DFT results

Fe2Co2Al7 (C2/m), (100) surface, 8.9 Å film / HSE06 / E_vac − E_F 4.01 eV
ScAg8(1 1 0) surface (I4/mmm), d_slab = 12.2 Å / TASK / E_vac − E_F 3.52 eV
RhPdZnGa, slab model of the (110) surface, thickness ≈ 8 Å, Al substituted for the outermost Ga / PBEsol / E_vac − E_F 4.95 eV
NdPt(1 0 0) surface (Cmcm), d_slab = 5.8 Å / PBEsol / E_vac − E_F 3.18 eV
Mg3ZnAl3Ge2(10-10) surface (P-62m), d_slab = 11.7 Å / PBEsol / E_vac − E_F 3.79 eV
Ca5Au4In(1 0 1) surface (P4/mmm), d_slab = 10.5 Å / HSE12s / E_vac − E_F 3.35 eV
PdNiGe (P-62m), (10-10) surface, 10.8 Å film / HSE06 / E_vac − E_F 4.58 eV
Co2Pt3 (I4/mmm), (110) surface, 7.6 Å film / r2SCAN / E_vac − E_F 5.17 eV
Sc2HfCu, slab model of the (110) surface, ca. 9 Å thick, in the ordered crystal's own setting / PBEsol / E_vac − E_F 3.35 eV
Co2Pt, slab model of the (001) surface, thickness ≈ 11 Å, Fe substituted for the outermost Co / HSE06 / E_vac − E_F 4.71 eV
CrIr(1 0 1) surface (P4/mmm), d_slab = 10.7 Å / PBEsol (remark: doubtful) / E_vac − E_F 5.24 eV
Pt3In(0001) surface (P63/mmc), d_slab = 11.5 Å / WC / E_vac − E_F 5.23 eV
CrPt5 (Cmmm), (010) surface, 5.8 Å film / HISS / E_vac − E_F 5.57 eV
TaPt2Si3, slab model of the (010) surface, slab thickness of about 9 Å, indexed in the ordered cell, Ta atoms nearest the surface replaced with Hf / WC / E_vac − E_F 3.93 eV
ZrNbCAs(11-20) surface (P-3m1), d_slab = 6.7 Å / r2SCAN (remark: doubtful: the differences between the cells may be largely numerical noise or rounding) / E_vac − E_F 3.96 eV
Fe2Zr3Si4(0 1 0) surface (C2/m), d_slab = 5.8 Å / LDA (remark: doubtful) / E_vac − E_F 4.30 eV
Ca4Al2N(1 1 0) surface (I41/amd), d_slab = 8.5 Å / PBEsol / E_vac − E_F 2.79 eV
ZrCuAl(11-20) surface (P-6m2), d_slab = 6.3 Å / r2SCAN+SOC / E_vac − E_F 4.20 eV
Ti3Al(10-10) surface (P63/mmc), d_slab = 9.9 Å / PBEsol / E_vac − E_F 3.49 eV
CrB-type MnB(0 0 1) surface, d_slab = 17.6 Å / r2SCAN / E_vac − E_F 4.53 eV
MgPd2As(1 0 0) surface (Cmcm), d_slab = 8.3 Å / r2SCAN / E_vac − E_F 4.38 eV
Zr3Fe(1 1 0) surface (P4/mmm), d_slab = 9.0 Å / r2SCAN (remark: doubtful) / E_vac − E_F 3.87 eV
ZrAgZn2(1 1 0) surface (Fm-3m), d_slab = 4.5 Å / HSE06 / E_vac − E_F 3.99 eV
LaSc5Al4(1 0 1) surface (P4/mmm), d_slab = 13.2 Å / HSE06 / E_vac − E_F 3.56 eV
BaTiBi3(10-10) surface (P63/mmc), d_slab = 19.5 Å / BEEF-vdW / E_vac − E_F 3.84 eV
TiCrMnAl (F-43m), (110) surface, 8.4 Å film / LDA / E_vac − E_F 4.59 eV
TiRh4Al5(1 1 0) surface (P4/mmm), d_slab = 6.3 Å / r2SCAN+SOC / E_vac − E_F 4.63 eV
Ti2TaNb3(0 1 0) surface (P-1), d_slab = 10.7 Å / r2SCAN+D3(BJ)-ATM / E_vac − E_F 3.68 eV
PtTe(10-10) surface (P63/mmc), d_slab = 7.3 Å / r2SCAN / E_vac − E_F 4.71 eV
C40 CrSi2 (P6222), (0001) surface, 10.5 Å film / r2SCAN / E_vac − E_F 4.21 eV; vs measured: CrSi2 (P6222): work function 3.7 eV
Cu3In(1 0 0) surface (I4/mmm), d_slab = 7.6 Å / HSE06 / E_vac − E_F 4.26 eV
PdTe, slab model of the (11-20) surface, ≈10-Å-thick layer / r2SCAN+rVV10 / E_vac − E_F 4.74 eV